Calculated properties

DFT (r2SCAN) run on Sc4Pd15In (P4/mmm) finished: interband ε_2 at 3 eV = 12, interband ε_2 at 5 eV = 7.0